DFT results

compound	symmetry	system	method	remark	result
Ru2B3	P63/mmc, hexagonal	Pd_Ru, Pd doping level: 25%	HISS	-	density of states within about 0.4 eV of the Fermi level 0.192 states/eV per atom
Hf4AlP	I422, tetragonal	-	HSEsol	-	density of states within about 0.4 eV of the Fermi level 0.312 states/eV per atom
MgMnSn4	Fmmm, orthorhombic	-	PBEsol	-	density of states within about 0.4 eV of the Fermi level 0.556 states/eV per atom; largest spin moment on one atom 2.035 μB
Ba2CuO3	Immm, orthorhombic	-	optB88-vdW+U	doubtful: a missing or small moment may come from starting with too little spin, or none	density of states within about 0.4 eV of the Fermi level 0.131 states/eV per atom
TiMo3Se5Te3	P1, triclinic	V_Mo[0] (site 1 of 3), 24-atom simulation cell	HISS	-	density of states within about 0.4 eV of the Fermi level 0.432 states/eV per atom
UAuSb2	P4/nmm	-	PBEsol+D3(BJ)-ATM	-	density of states within about 0.4 eV of the Fermi level 1.653 states/eV per atom; largest spin moment on one atom 2.131 μB
Ti3Al2	C2/m, monoclinic	-	r2SCAN	-	density of states within about 0.4 eV of the Fermi level 0.639 states/eV per atom; spin polarisation near the Fermi level -9.15 %; largest spin moment on one atom 0.594 μB
hafnium(IV) telluride (HfTe2)	P63mc, hexagonal	O_i[0], 24-atom simulation cell	r2SCAN+rVV10	-	density of states within about 0.4 eV of the Fermi level 0.130 states/eV per atom
V5Mn6Ga	C2/m	Cr substituting for V (site 2 of 3), 1 in 10	PBEsol	doubtful: it relaxed to a cell whose proportions differ from the given one's by over 8%	density of states within about 0.4 eV of the Fermi level 0.663 states/eV per atom; spin polarisation near the Fermi level -27.36 %; net spin moment of the cell 2.762 μB; largest spin moment on one atom 0.586 μB
Hf8CN7	P2/m, monoclinic	V_N[0] (site 1 of 5), 32-atom simulation cell	r2SCAN-L	-	density of states within about 0.4 eV of the Fermi level 0.251 states/eV per atom
Mg7Au	Fm-3m, cubic	Ca_Mg (next to 12 Mg), 1 out of 56	PBEsol	doubtful	density of states within about 0.4 eV of the Fermi level 0.476 states/eV per atom
Zr6GaBi	Pm-3	Hf substituting for Zr, 1 in 24	HSE06	-	density of states within about 0.4 eV of the Fermi level 0.953 states/eV per atom
Hf4SnC2Se	P-6m2, hexagonal	S_Se, 1 out of 4	HSE06	-	density of states within about 0.4 eV of the Fermi level 0.251 states/eV per atom
SrMg4In8	C2/m	neutral Mg interstitial, 26-atom cell	r2SCAN+rVV10	-	density of states within about 0.4 eV of the Fermi level 0.401 states/eV per atom
Sr3Cr2O8	R-3m	-	r2SCAN	-	density of states within about 0.4 eV of the Fermi level 0.380 states/eV per atom; spin polarisation near the Fermi level 100 %
B2 RuAl	Pm-3m	Sb substituting for Al, 6.25% Sb	r2SCAN	-	density of states within about 0.4 eV of the Fermi level 0.684 states/eV per atom
Pd3In7	Im-3m, cubic	Sb_Pd, 1 out of 12	vdW-DF2	-	density of states within about 0.4 eV of the Fermi level 0.406 states/eV per atom
Ni3In	Pm-3m, cubic	-	PBEsol	-	density of states within about 0.4 eV of the Fermi level 1.141 states/eV per atom; largest spin moment on one atom 0.251 μB
MnCr2B4	Immm, orthorhombic	-	r2SCAN	-	density of states within about 0.4 eV of the Fermi level 0.532 states/eV per atom; spin polarisation near the Fermi level 16.73 %; largest spin moment on one atom 2.310 μB
WSiC2	R3m, rhombohedral	-	rVV10	-	density of states within about 0.4 eV of the Fermi level 0.368 states/eV per atom
blue gold (AuIn2)	-	Y_Au, 1 out of 8	AM05	doubtful	density of states within about 0.4 eV of the Fermi level 0.367 states/eV per atom
Ti2MnPt2CuAl2	P-4m2	neutral Cu vacancy, 32-atom cell	MVS	-	density of states within about 0.4 eV of the Fermi level 0.466 states/eV per atom
ordered Zr0.5Ti0.5N	I41/amd, tetragonal	Zr_Ti[0], 32-atom simulation cell	r2SCAN+SOC	-	density of states within about 0.4 eV of the Fermi level 0.404 states/eV per atom
Hf4CN3	P4/mmm, tetragonal	V_N[0] (site 1 of 2), 32-atom simulation cell	SCAN+rVV10	-	density of states within about 0.4 eV of the Fermi level 0.293 states/eV per atom